Computed values

1. amorphous In-Ga-Zn-O (In:Ga:Zn = 3:1:1), O atom (bonded to 2 In and 1 Ga; to 3 In and 1 Ga without the defect; 3.47 Å from the defect) at an O vacancy holding one H (charge +1; as H on metal; the missing O was bonded to 2 In and 2 Zn; nearest metals Zn at 1.5 Å, In at 2.2 Å, In at 2.3 Å, Zn at 2.3 Å and Zn at 3.4 Å): HSE06 on r2SCAN geometries (remark: such values missed their lab check; a learned potential made the glass) quadrupole coupling C_Q of ¹⁷O 4.69 MHz
2. amorphous In-Ga-Zn oxide (In:Ga:Zn = 10:1:1), O atom (bonded to 2 In and 1 Ga; to 3 In and 1 Ga without the defect; 2.99 Å from the defect) at interstitial H (charge +1; as a hydroxyl; nearest metals In at 2.8 Å, In at 2.9 Å, In at 2.9 Å, In at 3.0 Å and In at 3.0 Å): HSE06 on r2SCAN geometries (remark: such values missed their lab check; a learned potential made the glass; includes a lasting rearrangement of the glass) quadrupole coupling C_Q of ¹⁷O 2.68 MHz
3. ditantalum carbide (Ta2C) (space group P-3m1, No. 164), zinc incorporated on the tantalum sublattice: r²SCAN (remark: not checked against measurements) solution energy (against bulk Zn and bulk Ta) 2.98 eV
4. amorphous indium-zinc oxide (1:2 In:Zn), In atom (bonded to 6 O; 3.86 Å from the defect) at interstitial H (charge -1; as a hydroxyl; nearest metals Zn at 2.5 Å, Zn at 2.6 Å, Zn at 2.6 Å, In at 2.7 Å and In at 2.7 Å): HSE06 on r2SCAN geometries (remark: such values missed their lab check, which had only other elements; a learned potential made the glass; it may ionize in a larger cell; metals trap two of the electrons, and in HSE06 such forms are almost never as stable as charge +1; includes a lasting rearrangement of the glass) quadrupole coupling C_Q of ¹¹⁵In 120 MHz
5. a single Os adatom on Pt(111): transition-state theory on r2SCAN+rVV10 (remark: this method missed its lab check on barriers) rate per path of hopping in the easiest direction (25 °C) 2.6e+06 s⁻¹, rate per path of hopping in the easiest direction (100 °C) 4.3e+07 s⁻¹, rate per path of hopping in the easiest direction (250 °C) 1.1e+09 s⁻¹, rate per path of hopping in the easiest direction (400 °C) 6.3e+09 s⁻¹
6. amorphous indium-zinc oxide (1:5 In:Zn), Zn atom (bonded to 4 O at 1.91 to 2.02 Å), quenched structure 4, no defects: r²SCAN (remark: such values missed their lab check; a learned potential made the glass) quadrupole coupling C_Q of ⁶⁷Zn -20.4 MHz, field-gradient asymmetry η 0.32
7. reaction MoCp2Cl2* → MoCp2Cl* + Cl* on Mo(110): RPBE//rev-vdW-DF2 (remark: it probably has a faster way to split; further bonds break past the saddle) activation barrier from the adsorbed reactant 0.29 eV, energy of the transition state relative to the gas-phase reactant -0.64 eV
8. zirconium(IV) carbide (ZrC) (space group Fm-3m, No. 225), vacancy-assisted silver migration, substitutional on the C site, paired with V_C: PBEsol on r2SCAN geometries (remark: not checked against measurements) solute-vacancy binding energy (positive if they attract) 0.14 eV
9. clean GaP(001)-2×4 with mixed dimers, reaction H2S(g) → SH* + H* (dissociative adsorption; SH goes to the Ga atom and H to the P atom) at the two atoms of one dimer (bare Ga and bare P), A_cell = 2.36 nm²: HSE06-D3(BJ)//r2SCAN+rVV10 (remark: not checked against measurements) adsorption energy before reaction (negative if bound) -0.61 eV, reaction energy (from the separated reactants to the product) -1.35 eV
10. (110) surface of silicon covered by hydrogen atoms, band of the Ge-H stretch of GeH bonded to three Si (2 modes per cell) at the reacting site before the step H* + H* → H2(g) (at two top atoms that face each other across a trough (Ge-H and Ge-H)), 1.3 nm² per periodic cell: rev-vdW-DF2 harmonic wavenumber (intensity-weighted mean) 1975 cm-1
11. reaction CoO(iPr-amd)* → Co(iPr-amd)* + O* on Co(0001), iPr-amd: N,N'-diisopropylacetamidinate: harmonic transition-state theory on optB88-vdW//rev-vdW-DF2 (remark: the same calculation in rev-vdW-DF2 missed its lab check on barriers; the barrier may be far too high, as the path may not begin at the reactant's lowest pose) log10 of the forward rate constant in s⁻¹ (200 °C) 6.8, log10 of the forward rate constant in s⁻¹ (300 °C) 8.0, log10 of the forward rate constant in s⁻¹ (400 °C) 8.9, log10 of the backward rate constant in s⁻¹ (300 °C, per site at unit coverages) 10.0
12. tantalum(III) nitride (TaN) (space group Fm-3m, No. 225), free-standing [110] nanowire (d = 0.59 nm), longitudinal transport at 300 K, one 8-atom Ta4N4 unit per period: r²SCAN (remark: not checked against measurements; magnetic here, unlike the bulk, perhaps spuriously) ballistic conductance (Fermi level shifted by -0.2 eV) 2.44 G₀, ballistic conductance (Fermi level shifted by -0.1 eV) 2.01 G₀, ballistic conductance (Fermi level shifted by +0.1 eV) 2.00 G₀, ballistic conductance (Fermi level shifted by +0.2 eV) 2.00 G₀
13. amorphous Ga-Zn oxide (Ga:Zn = 1:2), Zn atom (bonded to 4 O; 3.52 Å from the defect) at interstitial H (charge +1; as a hydroxyl; nearest metals Ga at 2.5 Å, Zn at 2.5 Å, Zn at 2.8 Å, Ga at 3.0 Å and Zn at 3.3 Å): r²SCAN (remark: not checked against measurements; a learned potential made the glass; includes a lasting rearrangement of the glass; without the cell's charged background, about 0.2 eV higher per unit of positive charge; with the core hole its sign may differ) initial-state Zn 1s binding-energy shift (relative to its element's mean in the defect-free film) 0.54 eV, initial-state Zn 1s binding-energy shift (relative to the same atom without the defect) -0.07 eV
14. reaction Pt(CH3)3(Cp)* → Pt(CH3)2(Cp)* + CH3* on Si-terminated PtSi(011) (axes b < a < c) precovered with 3.8 CH3 per nm², slab cell with a surface area of 1.58 nm²: optB88-vdW//rev-vdW-DF2 (remark: the same calculation in rev-vdW-DF2 missed its lab check on clean surfaces' barriers; the saddle is mainly another motion than the bond's breaking; it binds differently on the clean surface) energy of the transition state less that on the clean surface, both relative to the gas -0.39 eV
15. lone Ru adatom on the Sn-alloyed Cu(100) surface, with Sn in 25% of top-layer sites: GGA-PBEsol (remark: not checked against measurements; a lower route may have been missed; the adatom is metastable, as it's lower once it enters or rearranges the surface; it may sink or react before it hops; the adatom is partly embedded, or the surface buckles under it; the added element's arrangement is assumed) hopping diffusion barrier in the easiest direction 0.693 eV
16. amorphous SiO2 network averaging 1/6 OH group per Si atom (model stoichiometry Si36O75H6), reaction Si-O + H2S → Si-SH + H-O of one molecule with one Si-O bond, for one 1.63 Å Si–O bond chosen for its low-energy transition state, attacked Si coordinated by 4 O, leaving O by 2 Si, Si–O–Si angle 136°: rev-vdW-DF2 on r2SCAN+rVV10 geometries (remark: not checked against measurements; the glass is a bond-switching model) energy of the molecule beside the bond before it reacts (relative to the free gas and the empty glass) -0.33 eV
17. I-covered InP(110) at a coverage of 10.9 I atoms/nm², starting from the clean surface, reaction HI(g) → I(surface) + 1/2 H2(g), 1.47 nm² slab cell: rev-vdW-DF2//r2SCAN+rVV10 (remark: r2SCAN+rVV10 missed its lab check on metals; a rebuilt layer, which a real surface needn't reach) mean reaction energy (from zero up to this coverage) -0.95 eV
18. wurtzite zinc monoxide (space group P63mc, No. 186), manganese incorporated on the zinc sublattice, neutral defect with 5 unpaired electrons, concentration 1 × 10²⁰ cm⁻³: r2SCAN + T-matrix and Boltzmann transport (remark: this method missed its lab check; leaves out scattering by the defect's spin or reorientation; the longest shear waves are probably too slow) mean phonon-defect scattering rate from the force-constant change alone (0.5 THz) 0.0073 ns⁻¹, mean phonon-defect scattering rate from the force-constant change alone (1 THz) 0.091 ns⁻¹
19. amorphous In-Ga-Zn-O (In:Ga:Zn = 1:4:1), In atom (with a share of the trapped electrons; neighbours O at 2.22, 2.31, 2.32 and 2.45 Å; nearest metal In at 2.84 Å; 3.53 Å from the defect) at interstitial H (charge -1; as a hydroxyl; nearest metals Zn at 2.7 Å, In at 2.7 Å, In at 3.1 Å, Zn at 3.2 Å and Ga at 3.3 Å): r²SCAN (remark: a learned potential made the glass; metals trap two of the electrons, and in HSE06 such forms are almost never as stable as charge +1) gain of s electrons in the atom's sphere (relative to the same atom without the defect) 0.23
20. glassy TiSi2O6, one triplet O2 molecule, at one cell's bottleneck, in a ring of 3 Ti, 3 Si and 6 O atoms, centred 2.09 Å from the nearest atom of the undisturbed glass, closest contact O to O 2.54 Å, at the transition state: r2SCAN+rVV10 (remark: a learned potential made the glass; the search can miss sites where the gas takes an electron or reacts) Bader charge of the molecule -0.06 e, share of the free molecule's spin that stays on it 0.97, bond length in the molecule 1.225 Å, largest displacement of an atom of the glass 0.46 Å, strain energy of the glass 0.38 eV
21. α-cristobalite SiO2(101) with a single-silanol density of 4.9 nm⁻², band of the symmetric N-C stretch of CH3 bonded to N (3 modes per cell) at the reacting site before the step O-Mo(NMe2)3* → O-MoH(NMe2)2* + MeN=CH2 (earlier: Mo(NMe2)4 binds at O-H and loses NMe2 as HNMe2), 1.6 nm² per periodic cell: r2SCAN+rVV10 (remark: such values missed their lab check in r2SCAN+rVV10) harmonic wavenumber (intensity-weighted mean) 943 cm-1, harmonic wavenumber with D in place of H 818 cm-1
22. Rh replacing one Ni atom at a depth of 3.8 Å in Ni-terminated δ-Ni2Si(100), indexed with b < a < c: rev-vdW-DF2 height of Rh above the clean surface's top atoms -3.68 Å, displacement of Rh from the lattice site 0.09 Å, distance from Rh to the nearest Si 2.33 Å, distance from Rh to the nearest Ni 2.63 Å, Bader charge of Rh -0.97 e, largest displacement of a host atom 0.14 Å
23. decomposition of surface-bound SiHCl3 to surface-bound SiHCl2 and Cl on Si-terminated NiSi2(111) bearing an Cl precoverage of 8.7 per nm², slab cell with a surface area of 1.15 nm²: r2SCAN+rVV10//rev-vdW-DF2 (remark: the same calculation in rev-vdW-DF2 missed its lab check on clean surfaces' barriers; the surface itself rearranges; the layer rearranges into a higher form than its reference, and a lower one may exist; an adsorbed state may be short-lived; the barrier may be too high, as the path starts above the reactants' lowest state) reverse activation barrier from the separately adsorbed products 1.10 eV
24. wurtzite gallium mononitride (space group P63mc, No. 186), cadmium-lithium pair (Cd_Ga–Li_i), ground-state structure at each charge state q: DD-r2SCAN (remark: not checked against measurements) lowest principal value of the elastic dipole (positive if it expands the crystal) (charge 0) 15.4 eV, middle principal value of the elastic dipole (positive if it expands the crystal) (charge 0) 16.3 eV, highest principal value of the elastic dipole (positive if it expands the crystal) (charge 0) 16.8 eV